The ligand transfer F* + BBr3 → Br* + BFBr2, which hands Br to the added Al atom (originally bonded to 5 F) on α-AlF3(01-12) with one added AlF3 unit (1.92 nm² cell) was studied in r2SCAN+rVV10 (remark: not checked against measurements), where its energy of the most stable bound state found, relative to the separated reactants equals -1.55 eV and its ΔE_reaction, most strongly bound state found to noninteracting products equals 1.21 eV.
Within HSE06-D3(BJ)//r2SCAN+rVV10, the ligand transfer F* + GeCl4 → Cl* + GeFCl3, which hands Cl to a top Zn atom (originally bonded to 5 F) on (110) surface of ZnF2 (1.65 nm² supercell) (remark: not checked against measurements) is found to have an energy of the most stable bound state found, relative to the separated reactants of -1.09 eV and a ΔE_reaction, most strongly bound state found to noninteracting products of 0.89 eV.